Calculated properties

LiMoOsAl [F-43m] / hybrid DFT (HSE06) / ΔEf: -0.35 eV per atom
V6RhNi [Pm-3] / SCAN+rVV10 / DOS near EF (about ±0.2 eV): 0.976 states/eV per atom
NiB [Cmcm], +4.5% shear strain between [100] and [010] / DFT-PBEsol (remark: without LO-TO splitting) / highest phonon wavenumber at q = 0 (without LO–TO splitting): 788 cm-1
Li3ClI2 [Imm2] / PET-OMat-S+D3(BJ) (machine-learned potential) / lowest zone-center optical phonon frequency (negative if imaginary): 42.92 cm-1
Hf5Mg [P4/mmm] / TM / cell volume per atom: 21.9 Å³ per atom
CsRb3TeHI [Imm2], +3% shear strain between [100] and [010] / PBEsol+D3 / computed VBM–CBM gap: 2.16 eV
Cs4ClBr3 [Pm-3m], in the unit cell of Fr4ClBr3 / DFT-PBEsol / computed lowest direct bandgap: 4.301 eV
Ag2Te2Se [C2/m] / hybrid DFT (HSE06) / lowest zone-center optical phonon frequency (negative if imaginary): 36.81 cm-1